DFT results

hexagonal Mg3In5Ga3 in P-62m was studied in DFT-r2SCAN, where its ρλ figure of merit along the worst transport axis equals 13.2 ×10⁻¹⁶ Ω m².